DFT results

r²SCAN run on monoclinic Al2In3P5 (Cm, No. 8) (remark: doubtful: two programs disagree under PBEsol) finished: conduction-band effective mass = 0.35 mₑ
HISS run on CaP4 (P21/c) finished: conduction-band effective mass = 0.70 mₑ
vdW-DF-C09 run on monoclinic Ag2CaBa2S4 (C2/m, No. 12) finished: conduction-band effective mass = 0.29 mₑ
r2SCAN+D3(BJ) run on monoclinic Bi2ScSbTe6 (Pm, No. 6) (remark: doubtful) finished: conduction-band effective mass = 0.36 mₑ
HLE16 run on monoclinic Cd2Ag3CuSi2Te8 (C2, No. 5) finished: conduction-band effective mass = 0.15 mₑ
r²SCAN run on tetragonal Al2Ni4Hf4SbAs (I-4, No. 82) (remark: doubtful) finished: conduction-band effective mass = 0.60 mₑ
GGA-PBEsol run on monoclinic SnMgPAs (Cc, No. 9) finished: conduction-band effective mass = 0.09 mₑ
PBEsol+D3(BJ) run on Ba5Au2O8 (I4/mmm) finished: conduction-band effective mass = 0.58 mₑ
r²SCAN run on tetragonal GaAgMg2S4 (I-42m, No. 121) finished: conduction-band effective mass = 0.24 mₑ
HSE06+D3(BJ) run on monoclinic Pt3Zr2Se10 (C2/m, No. 12), isolated sheet, 2 layers (remark: doubtful) finished: conduction-band effective mass = 0.57 mₑ
PBEsol+D3(BJ) run on cubic Na6TeSeH2 (Fm-3m, No. 225) finished: conduction-band effective mass = 0.29 mₑ
r²SCAN run on monoclinic ScGa4YN6 (C2/m, No. 12) finished: conduction-band effective mass = 0.17 mₑ
HSE run on monoclinic AlCaSiN3 (P21, No. 4) finished: conduction-band effective mass = 1.02 mₑ
PBEsol+U run on tetragonal VAg2KO4 (I-42m, No. 121) finished: conduction-band effective mass = 0.97 mₑ
r2SCAN+D3(BJ) run on monoclinic Bi4STe2Se3 (Cm, No. 8) finished: conduction-band effective mass = 0.16 mₑ
DFT-LDA run on monoclinic Sr4AsPClBr (P2/m, No. 10) (remark: doubtful) finished: conduction-band effective mass = 0.38 mₑ